B2 Nb1 Ti1 (Amm2), neutral $\mathrm{B_{i}}$ center, 28-site supercell, all Δμ = 0 relative to the elemental phases
functional: PBEsol
ΔE$_{f}$: 2.2 eV